Simulation summary

MACE-MPA-0 (machine-learned potential) run on Zr4TeS3 [Pmm2] (remark: doubtful: the cell and its end members may not have kept one structure) finished: excess enthalpy over a mechanical mixture of Pnma ZrTe and Pnma ZrS = 82.86 meV per atom